First-principles data

PBEsol+D3 predicts that the (10-10) face of wurtzite InAs in No. 186 (11.2 Å slab) has a surface energy σ of 0.6 J m-2. Experiment gives InAs (F-43m) a surface energy of 0.43 J/m² (single crystal, (110) face, indentation).
GGA-PBE predicts that SnSi3 in Pmma has a lattice parameter a of 3.994 Å, a length of lattice vector b of 4.084 Å and a unit-cell edge length c of 11.64 Å.